DFT results

* Ir at the Σ9 (221)[1-10] symmetric tilt grain boundary in bcc Mo, most stable interstitial site, one solute atom per 0.89 nm²: DFT (r2SCAN) (remark: this method missed its lab check) energy of the segregated solute minus that of the solute on a substitutional site in bulk Mo -0.77 eV